Relaxed structures from a DFT study of Ni on In's site at the P core of the perfect 60° dislocation in InP (F-43m)

They can include metastable forms and reference structures, such as a clean host or a free molecule. Learned potentials proposed many of the starting structures, and made any amorphous part.

The defect in the dipole's cell (In287NiP288, charge -1, net moment 2 μB), relaxed in r2SCAN:
576
Lattice="19.6787 -20.5315 -0.9592 23.5939 20.5315 0.4259 0 0 16.707" pbc="T T T"
P 23.924 -3.848 -0.058
In 19.02 -2.983 -0.064
In 26.335 -2.991 -0.053
P 16.686 -3.888 0.039
P 11.467 -1.037 0.044
P 21.707 -7.257 0.127
P 29.089 -7.188 0.139
In 24.11 -6.409 0.093
P 31.574 -3.568 0.094
P 21.519 -17.535 0.209
In 23.98 -16.661 0.2
P 24.138 -14.091 0.223
In 26.585 -13.26 0.227
P 26.642 -10.671 0.192
In 21.774 -9.817 0.201
In 29.076 -9.804 0.217
In 16.888 -6.421 0.212
In 31.516 -6.225 0.193
In 16.811 -16.679 0.269
P 16.95 -14.127 0.337
In 19.345 -13.24 0.262
P 19.376 -10.685 0.263
In 14.621 -9.838 0.397
P 14.54 -7.321 0.412
In 34.203 -2.893 0.409
P 12.245 -10.716 0.536
Ni 12.102 -3.1 0.45
P 42.142 -0.467 0.582
In 37.474 0.436 0.615
In 9.871 -6.516 0.652
P 35 -0.416 0.694
P 7.457 -7.298 0.768
P 10.083 -4.035 0.758
P 38.004 2.955 0.769
In 5.377 -2.938 0.926
In 33.45 4.065 0.942
In 35.86 7.306 0.89
P 33.443 6.568 1.003
P 6.078 -0.452 1.127
In 8.64 0.369 1.146
In 1.326 0.462 1.102
P 31.092 3.18 1.07
In 31.042 10.717 1.108
P 9.225 2.901 1.191
In 28.669 7.365 1.177
P 28.641 9.89 1.208
In 11.794 3.63 1.293
P 11.774 6.27 1.259
P 26.319 6.427 1.304
In 14.191 7.21 1.321
P 14.21 9.828 1.257
P 21.489 9.81 1.342
In 16.647 10.671 1.325
In 23.888 10.691 1.307
P 23.957 13.248 1.345
P 16.728 13.256 1.327
In 26.355 14.151 1.297
P 16.852 2.946 1.446
In 26.447 3.882 1.357
P 19.114 6.386 1.382
In 21.517 7.248 1.369
In 19.177 14.091 1.367
P 19.407 16.654 1.434
P 26.558 16.699 1.392
In 21.869 17.544 1.436
P 14.915 -0.558 1.478
P 24.107 2.96 1.469
In 19.255 3.817 1.472
In 17.248 0.387 1.64
P 22.158 -0.464 1.725
P 29.318 -0.421 1.716
In 24.52 0.426 1.712
P 20.265 -3.852 2.043
In 22.646 -2.993 2.005
In 31.422 0.855 2.024
P 27.674 -3.804 2.072
In 15.37 -3.05 2.066
In 30.115 -2.896 2.12
P 25.371 -7.245 2.194
In 20.476 -6.402 2.208
In 27.792 -6.382 2.21
P 17.937 -17.571 2.349
In 20.359 -16.66 2.302
P 20.523 -14.102 2.345
In 22.941 -13.233 2.312
P 22.989 -10.667 2.291
P 30.277 -10.719 2.32
In 25.411 -9.82 2.274
P 18.103 -7.277 2.299
P 32.73 -7.161 2.306
P 13.059 -3.966 2.306
In 15.806 -13.232 2.437
In 18.184 -9.82 2.356
P 15.804 -10.698 2.474
In 13.362 -6.445 2.514
In 35.204 -6.39 2.453
P 35.393 -3.81 2.505
In 11.051 -9.903 2.638
In 37.914 -2.994 2.567
P 11.021 -7.408 2.711
P 38.566 -0.487 2.697
In 41.021 0.431 2.677
In 8.867 -3.213 2.82
In 34.049 0.681 2.825
In 6.303 -6.434 2.866
In 36.952 3.921 2.871
P 6.437 -3.904 2.975
P 34.559 3.161 3.008
P 37.014 6.444 2.963
In 32.26 7.376 3.106
P 2.46 -0.43 3.183
In 4.941 0.454 3.205
P 5.484 2.991 3.245
In 29.916 4.046 3.17
P 32.221 9.883 3.18
P 9.569 -0.752 3.26
In 7.997 3.793 3.273
P 8.105 6.382 3.281
P 29.87 6.553 3.251
In 10.568 7.19 3.337
In 13.005 10.744 3.332
In 27.455 10.73 3.306
In 13.567 0.244 3.449
P 13.136 2.837 3.393
P 15.452 6.369 3.426
In 25.115 7.281 3.395
P 17.864 9.81 3.419
P 25.076 9.831 3.388
In 20.285 10.665 3.431
P 27.495 13.266 3.37
In 22.787 14.112 3.441
P 27.645 3.009 3.451
In 15.55 3.777 3.501
In 22.89 3.838 3.544
P 22.737 6.394 3.46
In 17.874 7.231 3.461
P 20.368 13.231 3.452
P 23.018 16.669 3.518
In 25.444 17.588 3.49
P 20.512 2.963 3.579
P 18.536 -0.46 3.769
P 25.756 -0.472 3.836
In 20.906 0.416 3.779
In 28.073 0.498 3.766
P 23.923 -3.849 4.118
In 18.998 -2.987 4.097
In 26.334 -2.992 4.124
P 16.651 -3.886 4.183
P 21.706 -7.256 4.304
P 29.088 -7.188 4.317
In 24.11 -6.41 4.27
P 31.573 -3.568 4.271
P 21.519 -17.534 4.385
In 16.81 -16.679 4.447
In 23.98 -16.662 4.375
P 24.138 -14.092 4.399
In 26.585 -13.259 4.405
In 19.345 -13.24 4.44
P 19.376 -10.685 4.44
P 26.642 -10.67 4.37
In 21.774 -9.816 4.378
In 29.076 -9.803 4.396
In 16.893 -6.416 4.386
In 31.516 -6.225 4.37
P 11.447 -0.671 4.421
P 16.949 -14.126 4.516
In 12.1 -3.145 4.522
In 14.62 -9.843 4.574
P 14.543 -7.32 4.587
In 34.203 -2.893 4.586
P 12.244 -10.716 4.711
In 9.837 -6.611 4.809
P 42.144 -0.466 4.758
In 37.474 0.436 4.792
P 7.418 -7.331 4.941
P 9.814 -4.126 4.948
P 35 -0.416 4.872
P 38.004 2.955 4.947
In 5.401 -2.941 5.079
In 33.45 4.065 5.119
In 35.86 7.304 5.067
P 31.092 3.179 5.247
P 33.442 6.569 5.179
P 6.057 -0.45 5.303
In 8.597 0.373 5.301
In 1.329 0.463 5.274
In 31.022 10.688 5.283
P 9.22 2.896 5.364
P 11.775 6.256 5.434
In 28.662 7.353 5.353
P 14.209 9.827 5.435
P 28.623 9.875 5.384
In 11.799 3.604 5.457
In 26.445 3.877 5.534
P 26.313 6.421 5.48
In 14.188 7.208 5.498
In 21.52 7.25 5.546
P 21.491 9.812 5.518
In 16.646 10.671 5.502
In 23.89 10.693 5.483
P 23.96 13.249 5.52
P 16.728 13.257 5.504
In 19.177 14.092 5.544
In 26.358 14.153 5.47
P 16.855 2.954 5.622
P 24.105 2.957 5.645
In 19.26 3.821 5.649
P 19.116 6.389 5.559
P 19.406 16.655 5.611
P 26.574 16.7 5.558
In 21.868 17.545 5.613
P 14.928 -0.559 5.66
In 17.261 0.399 5.818
P 22.156 -0.465 5.903
P 29.318 -0.421 5.893
In 24.518 0.423 5.889
P 20.253 -3.851 6.21
P 27.672 -3.804 6.249
In 22.638 -2.995 6.176
In 31.422 0.855 6.202
In 15.487 -3.021 6.282
In 30.114 -2.897 6.297
P 25.37 -7.244 6.371
In 20.477 -6.4 6.385
In 27.792 -6.382 6.388
P 17.937 -17.57 6.526
In 20.359 -16.66 6.479
P 20.523 -14.102 6.523
In 22.941 -13.233 6.489
P 22.989 -10.667 6.468
P 30.277 -10.724 6.496
In 18.184 -9.82 6.532
In 25.41 -9.819 6.451
P 18.101 -7.275 6.475
P 32.73 -7.161 6.482
In 15.806 -13.231 6.616
In 35.204 -6.39 6.63
P 15.803 -10.695 6.654
In 13.364 -6.476 6.691
P 13.202 -3.96 6.668
P 35.393 -3.81 6.682
In 37.914 -2.994 6.745
In 11.054 -9.906 6.815
P 11.016 -7.403 6.887
P 38.566 -0.487 6.873
In 41.021 0.432 6.852
In 6.296 -6.441 7.046
In 34.049 0.682 7.002
In 36.953 3.921 7.049
In 8.794 -3.181 7.063
P 37.014 6.446 7.141
P 6.386 -3.908 7.167
P 34.559 3.162 7.185
In 29.916 4.047 7.347
In 32.262 7.376 7.283
P 9.534 -0.735 7.433
P 2.454 -0.43 7.359
In 4.93 0.455 7.386
P 5.483 2.99 7.421
In 7.996 3.79 7.448
P 29.87 6.554 7.427
P 32.222 9.885 7.356
P 8.106 6.379 7.456
In 10.57 7.184 7.51
In 13.004 10.744 7.508
In 27.45 10.727 7.485
P 27.488 13.263 7.548
In 13.559 0.248 7.62
P 13.137 2.837 7.569
P 27.645 3.009 7.628
P 15.451 6.369 7.602
P 22.736 6.394 7.637
In 17.873 7.231 7.638
In 25.114 7.28 7.573
P 17.864 9.81 7.595
P 25.071 9.829 7.566
In 20.285 10.665 7.607
P 20.369 13.231 7.628
In 22.788 14.112 7.617
In 15.551 3.777 7.679
In 22.892 3.838 7.722
P 23.023 16.668 7.69
In 25.452 17.585 7.658
P 20.513 2.965 7.758
P 18.541 -0.46 7.949
In 28.072 0.497 7.943
P 25.755 -0.472 8.014
In 20.909 0.42 7.958
P 23.916 -3.848 8.294
In 19.035 -2.981 8.291
In 26.329 -2.993 8.3
In 24.108 -6.409 8.447
P 16.695 -3.882 8.4
P 31.574 -3.568 8.448
P 26.642 -10.672 8.546
P 21.704 -7.254 8.481
P 29.089 -7.19 8.493
In 31.516 -6.226 8.547
P 21.519 -17.537 8.56
In 16.81 -16.677 8.624
In 23.979 -16.663 8.551
P 24.139 -14.093 8.575
In 26.586 -13.261 8.581
In 19.344 -13.238 8.617
P 19.374 -10.682 8.618
In 21.773 -9.815 8.555
In 29.077 -9.805 8.572
In 16.9 -6.418 8.566
P 11.416 -0.637 8.589
P 16.949 -14.124 8.695
In 14.622 -9.839 8.757
P 14.544 -7.312 8.775
In 12.066 -3.093 8.803
In 34.203 -2.893 8.763
P 12.244 -10.711 8.891
P 42.141 -0.468 8.934
In 9.834 -6.619 8.995
P 35 -0.416 9.049
In 37.475 0.436 8.97
P 7.415 -7.333 9.119
P 9.802 -4.132 9.134
P 38.004 2.956 9.124
In 35.861 7.308 9.245
In 5.369 -2.939 9.275
In 33.451 4.067 9.296
P 31.093 3.182 9.423
P 33.444 6.571 9.356
P 6.042 -0.451 9.484
In 8.581 0.375 9.495
In 1.323 0.461 9.451
P 9.215 2.895 9.542
In 28.662 7.352 9.529
In 31.022 10.686 9.461
In 11.797 3.598 9.637
P 11.774 6.251 9.611
P 14.209 9.825 9.611
P 28.622 9.875 9.561
In 26.445 3.876 9.711
P 19.114 6.387 9.736
P 26.313 6.421 9.658
In 14.187 7.206 9.675
In 21.518 7.248 9.723
P 21.488 9.81 9.695
In 16.646 10.67 9.679
In 23.887 10.691 9.661
P 23.956 13.247 9.699
P 16.729 13.256 9.681
In 19.177 14.091 9.72
In 26.353 14.149 9.65
P 26.552 16.697 9.742
P 14.918 -0.559 9.836
P 16.852 2.952 9.801
P 24.104 2.957 9.823
In 19.257 3.819 9.827
P 19.41 16.654 9.787
In 21.874 17.542 9.788
In 17.254 0.397 9.993
P 22.155 -0.465 10.082
P 29.319 -0.42 10.069
In 24.518 0.423 10.068
P 20.26 -3.849 10.409
P 27.672 -3.804 10.423
In 22.644 -2.994 10.361
In 31.422 0.857 10.375
P 25.37 -7.245 10.546
In 15.479 -3.016 10.477
In 30.114 -2.896 10.473
P 22.989 -10.668 10.644
In 25.411 -9.82 10.627
In 20.477 -6.399 10.565
In 27.792 -6.382 10.563
P 17.939 -17.572 10.702
In 20.36 -16.662 10.655
P 20.524 -14.103 10.698
In 22.942 -13.234 10.665
P 30.277 -10.726 10.673
In 18.183 -9.816 10.712
P 18.1 -7.27 10.66
P 32.73 -7.162 10.659
In 15.805 -13.224 10.794
P 15.801 -10.687 10.838
In 35.204 -6.391 10.807
In 13.361 -6.46 10.88
P 13.194 -3.942 10.906
P 35.394 -3.811 10.858
In 37.916 -2.995 10.92
In 11.054 -9.9 10.997
In 41.022 0.43 11.03
P 11.016 -7.396 11.071
P 38.567 -0.488 11.05
In 6.296 -6.442 11.228
In 34.048 0.682 11.178
In 36.952 3.924 11.226
P 6.383 -3.909 11.347
In 8.792 -3.183 11.258
P 37.014 6.449 11.319
P 34.559 3.163 11.362
P 2.444 -0.431 11.538
In 29.917 4.049 11.524
In 32.263 7.378 11.461
P 32.223 9.887 11.533
P 9.529 -0.739 11.612
In 4.917 0.455 11.567
P 5.479 2.988 11.598
In 7.991 3.789 11.626
P 8.105 6.378 11.633
P 29.871 6.555 11.604
P 13.135 2.832 11.749
In 10.57 7.181 11.687
P 25.071 9.828 11.743
In 13.004 10.742 11.685
In 27.45 10.726 11.663
P 27.488 13.262 11.726
In 13.569 0.242 11.819
P 27.646 3.01 11.805
P 15.45 6.367 11.78
P 22.735 6.392 11.815
In 17.871 7.23 11.815
In 25.113 7.279 11.75
P 17.863 9.808 11.773
In 20.284 10.663 11.785
P 20.367 13.23 11.806
In 22.787 14.11 11.796
In 25.447 17.583 11.848
P 20.51 2.963 11.935
In 15.546 3.776 11.858
In 22.889 3.836 11.9
P 23.019 16.667 11.872
P 18.53 -0.459 12.128
In 20.901 0.417 12.136
In 28.074 0.498 12.119
P 25.757 -0.472 12.19
P 23.925 -3.849 12.472
In 19.012 -2.98 12.48
In 26.335 -2.992 12.477
In 24.111 -6.41 12.624
P 16.665 -3.871 12.606
P 31.574 -3.568 12.624
P 21.519 -17.536 12.739
In 23.98 -16.663 12.73
P 26.642 -10.672 12.722
In 21.775 -9.817 12.731
In 29.077 -9.804 12.747
P 21.707 -7.257 12.658
P 29.089 -7.189 12.669
In 16.888 -6.408 12.747
In 31.516 -6.226 12.723
In 16.811 -16.68 12.799
P 24.139 -14.093 12.752
In 26.585 -13.261 12.758
In 19.346 -13.24 12.792
P 19.377 -10.685 12.793
P 11.413 -0.638 12.756
P 16.951 -14.127 12.867
In 14.616 -9.819 12.94
In 34.204 -2.893 12.939
P 14.532 -7.292 12.969
P 12.245 -10.707 13.07
In 12.073 -3.089 13.086
P 42.143 -0.468 13.113
In 37.474 0.436 13.145
In 9.841 -6.608 13.19
P 35 -0.416 13.225
P 7.42 -7.331 13.298
P 9.794 -4.123 13.328
P 38.004 2.955 13.299
In 35.862 7.312 13.422
In 5.389 -2.944 13.469
In 33.451 4.069 13.473
P 33.444 6.574 13.535
In 1.327 0.462 13.634
P 31.093 3.185 13.601
In 31.024 10.689 13.639
P 6.033 -0.452 13.659
In 8.572 0.362 13.672
P 9.208 2.887 13.717
In 28.663 7.353 13.706
P 28.624 9.875 13.738
In 11.784 3.592 13.81
P 11.772 6.248 13.788
P 26.314 6.421 13.834
P 14.208 9.823 13.788
In 23.888 10.69 13.838
In 26.355 14.15 13.829
In 26.445 3.877 13.888
P 19.113 6.384 13.913
In 14.185 7.203 13.852
In 21.516 7.246 13.9
P 21.488 9.809 13.872
In 16.645 10.668 13.856
P 23.958 13.247 13.876
P 16.727 13.254 13.858
In 19.176 14.09 13.897
P 26.564 16.697 13.925
P 14.89 -0.546 14.043
P 16.847 2.945 13.977
P 24.105 2.957 13.999
In 19.251 3.815 14.005
P 19.406 16.653 13.965
In 21.868 17.543 13.967
P 29.32 -0.419 14.246
In 17.236 0.384 14.176
In 24.519 0.424 14.243
P 22.157 -0.466 14.256
In 22.648 -2.994 14.535
P 20.267 -3.852 14.578
P 27.675 -3.803 14.602
In 30.116 -2.895 14.65
In 31.421 0.86 14.552
P 25.371 -7.244 14.724
In 20.476 -6.402 14.739
In 27.793 -6.382 14.74
In 15.386 -3.027 14.677
In 20.359 -16.661 14.833
In 22.941 -13.234 14.841
P 22.99 -10.667 14.821
P 30.277 -10.722 14.849
In 25.411 -9.82 14.804
P 18.101 -7.276 14.83
P 32.73 -7.161 14.836
P 17.938 -17.571 14.878
P 20.524 -14.103 14.875
In 18.185 -9.819 14.885
In 15.806 -13.231 14.965
P 15.805 -10.697 15.004
In 35.203 -6.39 14.983
P 35.393 -3.811 15.035
In 13.351 -6.38 15.074
In 37.914 -2.995 15.097
In 11.058 -9.886 15.176
P 38.566 -0.488 15.227
In 41.021 0.431 15.207
P 11.028 -7.389 15.258
P 13.094 -3.878 15.261
In 6.296 -6.449 15.408
In 34.048 0.681 15.355
In 36.953 3.921 15.401
P 6.402 -3.922 15.54
In 8.82 -3.204 15.49
P 34.559 3.161 15.538
P 37.015 6.445 15.493
In 32.264 7.384 15.64
P 2.455 -0.431 15.719
In 29.917 4.052 15.702
P 32.228 9.893 15.711
P 9.531 -0.748 15.781
In 4.933 0.455 15.754
P 5.483 2.99 15.777
In 7.996 3.788 15.803
P 8.105 6.378 15.811
P 29.873 6.559 15.782
In 27.452 10.724 15.841
P 13.11 2.831 15.936
In 10.568 7.186 15.859
In 25.114 7.279 15.927
P 17.861 9.804 15.949
P 25.072 9.828 15.92
In 13.004 10.743 15.861
P 27.488 13.258 15.905
In 13.503 0.246 16.028
P 27.647 3.012 15.982
In 15.538 3.76 16.035
P 15.445 6.356 15.956
P 22.736 6.393 15.991
In 17.867 7.224 15.991
In 20.282 10.662 15.961
P 20.367 13.228 15.983
In 22.786 14.11 15.972
P 23.018 16.667 16.048
In 25.445 17.585 16.021
P 20.512 2.963 16.11
In 22.89 3.837 16.075
P 18.537 -0.461 16.3
In 20.905 0.417 16.309
In 28.073 0.499 16.296
P 25.757 -0.472 16.366
